First-principles data

Calculations on a vertical MoSi2N4/GeI2 heterostructure of monolayers with r2SCAN+rVV10 yield an interlayer binding energy of 14.04 meV/Å^2, a d_interlayer of 3.47 angstrom and an interface dipole of -0.076 eV.

Calculations on Cd(0001) on C(001) (diamond structure) with r2SCAN+rVV10 yield a vertical distance across the interface of 2.12 angstrom.

With r2SCAN with hybrid band edges, we obtain for the amorphous Al0.5Si0.5O0.39N0.91/GaN interface (remark: a learned potential made the glass) a hole barrier height of -0.49 eV.

Calculations on cubic HfO2(110) with a tetragonal FeGa3(101) overlayer with r2SCAN+rVV10 with HSE06 band edges yield a VBM of FeGa3 relative to HfO2 of 3.27 eV and a CBM of FeGa3 relative to HfO2 of -1.24 eV.

Calculations on cubic MgAl2O4(111) with a trigonal GeO2(10-10) overlayer with r2SCAN+rVV10 yield a work of separation (WoS) of 2.50 J/m2, a closest atomic contact across the interface of 1.77 angstrom and an interface dipole of 3.57 eV.

Calculations on Mo0.75W0.25Se2 on MoSTe with HSE06 with r2SCAN's spin-orbit shift yield a computed energy gap of MoSTe of 1.490 eV and a computed energy gap of Mo0.75W0.25Se2 of 1.776 eV.

With r2SCAN+rVV10 with HSE06 band edges, we obtain for half-Heusler LiAlGe(110) with a fcc Cu(110) overlayer (remark: this method failed a lab check: a barrier's change between two metals on one substrate) an n-type Schottky barrier of 0.16 eV and a p-type Schottky barrier of 0.17 eV.

Calculations on Co3W on amorphous SiO2 with r2SCAN (remark: a learned potential made the glass) yield an effective gate work function φ_m,eff of 4.174 eV, a work function of the metal surface exposed by separating the interface of 4.393 eV and a work of separation W_sep without relaxation of 1.024 J/m2.

Calculations on IrSn on a Si(001) substrate with r2SCAN yield an interface energy E_int of -0.17 J/m2.

Calculations on Cu on β-Ga2O3(-201) with r2SCAN yield an interface energy E_int of 1.78 J/m2.

With r2SCAN with HSE06 band edges, we obtain for a crystalline CuTa gate electrode on amorphous HfO2, with 4.5 O/nm² at the interface (remark: a learned potential made the glass; doubtful) a p-type Schottky barrier of 3.906 eV.

With r2SCAN+rVV10 with HSE06 band edges, we obtain for I41/a CaZnF4(001) on F-43m BN(100) a VBM of CaZnF4 relative to BN of -2.74 eV and a CBM of CaZnF4 relative to BN of -0.71 eV.